Simulation summary

crystal  space group  functional  result
Ca4In2N  I41/amd  DFT (r2SCAN)  nearest-neighbour Ca–N distance 2.35 Å; closest In–In contact distance 3.17 Å
CaYIn2Te4  P2/m  r²SCAN+rVV10  nearest-neighbour Y–Te distance 3.08 Å; nearest-neighbour Ca–Te distance 3.17 Å; nearest-neighbour In–Te distance 3.19 Å